{"formula": "beta-trisilicon tetranitride", "sg": "P6₃/m", "case": "Irᵢ, q = -1", "xc": "r²SCAN", "remark": "such values missed their lab check", "initial-state N 1s BE shift vs. pristine bulk (one atom, 2.2 Å from defect center) [eV]": 0.20, "initial-state N 1s BE shift vs. pristine bulk (one atom, 2.3 Å from defect center) [eV]": 0.41, "initial-state contribution to the N 1s XPS binding-energy shift from the pristine crystal, averaged over 2 atoms 2.8 Å from the defect centre [eV]": -1.08, "initial-state N 1s BE shift vs. pristine bulk (one atom, 2.9 Å from defect center) [eV]": -0.14, "initial-state N 1s BE shift vs. pristine bulk (one atom, 3.0 Å from defect center) [eV]": -0.41, "initial-state N 1s BE shift vs. pristine bulk (one atom, 3.1 Å from defect center) [eV]": -0.41}